First-principles data

We ran r²SCAN+rVV10 on an α-In2Se3-type monolayer of AlGaSe2Te (Se-Al-Te-Ga-Se from the bottom) (the polar form is the one with its fourfold metal below, in the reversed form with its fourfold metal above, on the polar form's lattice) (remark: not checked against measurements; the polar form is unstable) and found that its d_Al–Se for Al with CN = 6 is 2.52 Å, its d_Al–Te for Al with CN = 6 is 2.82 Å, its d_Ga–Se for Ga with CN = 4 is 2.49 Å and its d_Ga–Te for Ga with CN = 4 is 2.53 Å.